Calculated properties

* baddeleyite-type hafnium(IV) oxide, interstitial Cu, net spin 1 μB at charge +2 and 0 μB at charge +1: DD-r2SCAN generalized coordinate change ΔQ, charge states +2/+1 8.68 amu^½ Å, largest atomic displacement between the +2 and +1 charge states 0.95 angstrom
* an O vacancy in amorphous In-Ga-Zn oxide (In:Ga:Zn = 2:1:1), 171-atom sample no. 5: HISS + transition-state theory with r2SCAN prefactors (remark: a learned potential made the glass; not checked against measurements) log10 D (cm²/s) at 100 °C, E_F at the CBM, with trapping in charge state 0 -32.1, log10 D (cm²/s) at 200 °C, E_F at the CBM, with trapping in charge state 0 -25.6, log10 D (cm²/s) at 300 °C, E_F at the CBM, with trapping in charge state 0 -21.3, log10 D (cm²/s) at 400 °C, E_F at the CBM, with trapping in charge state 0 -18.3
* AlMe2(OiPr) adsorbed on bare bixbyite In2O3(111), coverage 0.56 per nm², intact: RPBE-D3//r2SCAN+rVV10 (remark: not checked against measurements; counts from the monomer, though the vapour can be largely dimers; at best metastable, as a reacted form is lower in r2SCAN+rVV10) adsorption energy (negative if bound) -2.59 eV
* a-InGaZnO (In:Ga:Zn = 1:1:2) with one O atom replaced by F, at an O site originally bonded to Zn at 1.98 Å, In at 2.11 Å, Zn at 2.13 Å, In at 2.21 Å: r2SCAN (remark: a learned potential made the glass; not checked against measurements; one site in one model; in a larger cell the conduction band may take its electrons) (+/-) level's depth below the conduction band minimum -1.18 eV
* splitting of CH₃CO* into co-products CH₃* and CO* on the (110) face of tungsten: rev-vdW-DF2 (remark: this method missed its lab check) E_a from the adsorbed reactant 1.49 eV
* entrance-channel complex of the gas-phase Si(OCH₃)₃(CH₂CH₂CH₃) + C₆H₅OH → Si(OCH₃)₂(OC₆H₅)(CH₂CH₂CH₃) + CH₃OH reaction, singlet; second reactant: a molecular model of a phenolic hydroxyl; surface modeled: an oxidised carbon mask, or a resist: PBE0-D3(BJ)//ωB97X-D3(BJ) (remark: not checked against measurements) 298 K enthalpy referenced to the isolated reactants -39.7 kJ mol⁻¹
* amorphous indium-zinc oxide (1:5 In:Zn), O atom (bonded to 1 In and 3 Zn; 2.94 Å from the defect) (the lower in shift of 2 such) at an O vacancy (charge 0; the missing O was bonded to 1 In and 4 Zn; nearest metals Zn at 1.7 Å, Zn at 1.7 Å, In at 2.3 Å, Zn at 2.3 Å and Zn at 2.4 Å): r2SCAN (remark: not checked against measurements; a learned potential made the glass; it may ionize in a larger cell; with the core hole its sign may differ) O 1s XPS binding energy shift (initial-state approximation) referenced to the mean of all O sites in the defect-free film -0.01 eV, initial-state oxygen 1s core-electron binding energy minus that of the same atom without the defect -0.30 eV
* a-Al₂O₃ (7.2 OH/nm²), reaction O-[C4H12NSi]* + MoF6 → O-MoF5* + [C4H12NSi]F at a full inhibitor layer of bis(dimethylamino)dimethylsilane (bound by SiMe2(NMe2)2 + H* → SiC4H12N* + C2H7N; 1.8 per nm²), less one molecule per cell,, 1.11 nm² cell, gas at 10 Pa: transition-state theory on r2SCAN+rVV10 (remark: not checked against measurements; from a constrained structure, not a true saddle; one patch of a glass that a learned potential made; other bonds change too; the slab has a lower form; with estimated vibrations) common logarithm of the net per-site reaction rate in s⁻¹ at 250 °C, competition from other reactions ignored 1.1, common logarithm of the net per-site reaction rate in s⁻¹ at 400 °C, competition from other reactions ignored 0.7, common logarithm of the net per-site reaction rate in s⁻¹ at 550 °C, competition from other reactions ignored 0.4
* densified a-SiO₂, one Ne atom, at one cell's lowest site, centred 2.8 Å from the nearest atom of the undisturbed glass, closest contact Ne to O 2.83 Å: r2SCAN on r2SCAN+rVV10 geometries (remark: not checked against measurements; the glass is a bond-switching model) E(host + dissolved gas) − E(host) − E(free gas) -0.03 eV
* indium gallium zinc oxide [P2/m, #10], pair made of substitutional Li on the Zn site and interstitial H, with its cations ordered, net spin 1 μB at charge +1 and 0 μB at charge 0: HISS (remark: such values missed their lab check) E_em for electron capture at q = +1 (vertical, if radiative) 1.98 eV, vertical photoionization energy for hole emission from charge state +1 2.06 eV
* glassy AlF₃, reaction Al* + 3 F* + 2 Sn(acac)2(g) → Al vacancy + AlF(acac)2(g) + 2 SnF(acac)(g) at a top Al atom (originally bonded to 5 F), 1.39 nm² cell: ωB97M-V//r2SCAN+rVV10 (remark: r2SCAN+rVV10 missed its lab check on which materials etch; one site of one small amorphous model) ΔE_rxn per atom removed (overall reaction) 2.72 eV
* Mn on the Al site at the Σ3 (111)[11̄0] symmetric tilt grain boundary of CsCl-type RuAl, 1.62 solute atoms per nm²: RPBE (remark: not checked against measurements; the solute's site lies off the boundary plane) ΔE_seg, most stable site, referenced to the like site in bulk RuAl (negative for binding) 0.04 eV